DFT results

We ran DFT (r2SCAN) on MgBeS2 (space group I-42d) (remark: signs depend on the cell's orientation) and found that its electro-optical coefficient r41 is 0.29 pm/V and its electro-optical coefficient r63 is 0.28 pm/V. We ran DFT (r2SCAN) on LaAu$_{2}$GeSi (space group I4mm) and found that its EFG tensor eigenvalue V$_{zz}$ for Si is 1.40 ×10²¹ V/m². When Ti$_{3}$AtCl$_{7}$ (space group P1) is calculated with r2SCAN+U+rVV10, the magnetic moment per atom is 0.00 μ_B/atom. When CsIr$_{2}$Sb$_{2}$ (space group I4/mmm) is calculated with r2SCAN+rVV10, the EFG tensor eigenvalue V$_{zz}$ for Ir is 12.8 ×10²¹ V/m² and the electric field gradient asymmetry η at the iridium nucleus is 0.00.